[r²SCAN] Mn2Co3Ge [R-3m, no. 166]: net spin moment = 2.14 μB per atom